First-principles data

PBEsol run on Rb2SiF6(110) (Fm-3m, No. 225), 5.9 Å thick finished: IP = 8.03 eV
r²SCAN+D3(BJ) run on ordered Cd0.4Zn0.6S(010) (Cm, No. 8), 3.9 Å thick finished: surface energy per unit area = 0.53 J/m2